Calculated properties

a-InGaZnO4 obtained at a quenching rate of 270 K ps⁻¹, Zn atom (bonded to 4 O; to 5 O without the defect; 3.71 Å from the defect) at an O vacancy (charge 0; the missing O was bonded to 1 In, 1 Ga and 1 Zn; nearest metals Zn at 1.3 Å, Ga at 2.0 Å, In at 2.4 Å, Ga at 3.2 Å and Ga at 3.5 Å) by HSE06 on r²SCAN geometries (remark: such values missed their lab check; a learned potential made the glass) → C_Q (e²qQ/h) of ⁶⁷Zn -19.9 MHz